Simulation summary

monoclinic Ga2TeSeS (space group Cc, no. 9) by r²SCAN+rVV10 => rms vibrational amplitude of gallium along a single axis at T = 0 K 0.046 Å, rms vibrational amplitude of tellurium along a single axis at T = 0 K 0.039 Å, rms vibrational amplitude of selenium along a single axis at T = 0 K 0.044 Å, rms vibrational amplitude of sulfur along a single axis at T = 0 K 0.060 Å
rhombohedral Sr3CaPtO6 (space group R-3c, no. 167) by r²SCAN => rms vibrational amplitude of strontium along a single axis at T = 0 K 0.038 Å, rms vibrational amplitude of calcium along a single axis at T = 0 K 0.044 Å, rms vibrational amplitude of platinum along a single axis at T = 0 K 0.025 Å, rms vibrational amplitude of oxygen along a single axis at T = 0 K 0.057 Å
trigonal BaIrSbO6 (space group P312, no. 149) by r²SCAN => rms vibrational amplitude of barium along a single axis at T = 0 K 0.039 Å, rms vibrational amplitude of iridium along a single axis at T = 0 K 0.028 Å, rms vibrational amplitude of antimony along a single axis at T = 0 K 0.032 Å, rms vibrational amplitude of oxygen along a single axis at T = 0 K 0.058 Å
Ca3Mn2Ge3O12 (space group I41/a) by r²SCAN+U => rms vibrational amplitude of calcium along a single axis at T = 0 K 0.047 Å, rms vibrational amplitude of manganese along a single axis at T = 0 K 0.037 Å, rms vibrational amplitude of germanium along a single axis at T = 0 K 0.035 Å, rms vibrational amplitude of oxygen along a single axis at T = 0 K 0.055 Å
monoclinic aluminum orthotantalate (space group C2/m, no. 12) by r²SCAN => rms vibrational amplitude of aluminum along a single axis at T = 0 K 0.042 Å, rms vibrational amplitude of tantalum along a single axis at T = 0 K 0.025 Å, rms vibrational amplitude of oxygen along a single axis at T = 0 K 0.053 Å
defect chalcopyrite mercury gallium sulfide (space group I-4, no. 82) by r²SCAN => rms vibrational amplitude of mercury along a single axis at T = 0 K 0.043 Å, rms vibrational amplitude of gallium along a single axis at T = 0 K 0.045 Å, rms vibrational amplitude of sulfur along a single axis at T = 0 K 0.052 Å
cubic Co5PtS8 (space group F-43m, no. 216) by r²SCAN => rms vibrational amplitude of cobalt along a single axis at T = 0 K 0.039 Å, rms vibrational amplitude of platinum along a single axis at T = 0 K 0.032 Å, rms vibrational amplitude of sulfur along a single axis at T = 0 K 0.046 Å
tetragonal MgMn5O8 (space group I-4m2, no. 119) by r²SCAN+U => rms vibrational amplitude of magnesium along a single axis at T = 0 K 0.050 Å, rms vibrational amplitude of manganese along a single axis at T = 0 K 0.040 Å, rms vibrational amplitude of oxygen along a single axis at T = 0 K 0.054 Å
monoclinic calcium sulphite (space group P21/c, no. 14) by r²SCAN => rms vibrational amplitude of calcium along a single axis at T = 0 K 0.049 Å, rms vibrational amplitude of sulfur along a single axis at T = 0 K 0.044 Å, rms vibrational amplitude of oxygen along a single axis at T = 0 K 0.062 Å
tetragonal BiIn2Se4 (space group P4/nnc, no. 126) by r²SCAN+rVV10 => rms vibrational amplitude of bismuth along a single axis at T = 0 K 0.038 Å, rms vibrational amplitude of indium along a single axis at T = 0 K 0.044 Å, rms vibrational amplitude of selenium along a single axis at T = 0 K 0.047 Å
olivine nickel(III) phosphate by r²SCAN+U => rms vibrational amplitude of nickel along a single axis at T = 0 K 0.038 Å, rms vibrational amplitude of phosphorus along a single axis at T = 0 K 0.040 Å, rms vibrational amplitude of oxygen along a single axis at T = 0 K 0.056 Å
monoclinic Na2Gd2MgSi4O12F2 (space group P21/c, no. 14) by r²SCAN => rms vibrational amplitude of sodium along a single axis at T = 0 K 0.073 Å, rms vibrational amplitude of gadolinium along a single axis at T = 0 K 0.031 Å, rms vibrational amplitude of magnesium along a single axis at T = 0 K 0.049 Å, rms vibrational amplitude of silicon along a single axis at T = 0 K 0.041 Å, rms vibrational amplitude of oxygen along a single axis at T = 0 K 0.057 Å, rms vibrational amplitude of fluorine along a single axis at T = 0 K 0.058 Å
monoclinic ScGaAl2O6 (space group C2/c, no. 15) by r²SCAN => rms vibrational amplitude of scandium along a single axis at T = 0 K 0.041 Å, rms vibrational amplitude of gallium along a single axis at T = 0 K 0.037 Å, rms vibrational amplitude of aluminum along a single axis at T = 0 K 0.042 Å, rms vibrational amplitude of oxygen along a single axis at T = 0 K 0.052 Å
cubic GdPtSb (space group F-43m, no. 216) by r²SCAN => rms vibrational amplitude of gadolinium along a single axis at T = 0 K 0.031 Å, rms vibrational amplitude of platinum along a single axis at T = 0 K 0.033 Å, rms vibrational amplitude of antimony along a single axis at T = 0 K 0.034 Å
cubic NaBaIrH6 (space group F-43m, no. 216) by r²SCAN => rms vibrational amplitude of sodium along a single axis at T = 0 K 0.084 Å, rms vibrational amplitude of barium along a single axis at T = 0 K 0.039 Å, rms vibrational amplitude of iridium along a single axis at T = 0 K 0.036 Å, rms vibrational amplitude of hydrogen along a single axis at T = 0 K 0.145 Å
monoclinic La2ScAlO6 (space group P21/c, no. 14) by r²SCAN => rms vibrational amplitude of lanthanum along a single axis at T = 0 K 0.033 Å, rms vibrational amplitude of scandium along a single axis at T = 0 K 0.037 Å, rms vibrational amplitude of aluminum along a single axis at T = 0 K 0.042 Å, rms vibrational amplitude of oxygen along a single axis at T = 0 K 0.057 Å